Simulation summary

PBEsol ΔSCF on r2SCAN+rVV10 geometries gives a surface Ta atom (bonded to 5 N, and to C of the adsorbate; 0.6 Å below the adsorbate-free surface's top heavy atom; one of 2 alike) beside intact adsorbed thiophene on clean, distorted cubic TaN(100) surface (coverage 0.65 per nm²) (remark: its lab check passed, but had no case like this; the thin slab distorts; the surface is metastable, as it has a lower form; the slab is probably too thin, so it may be 0.4 eV off) a Ta 4f7/2 CLS relative to the substrate component of -0.23 eV.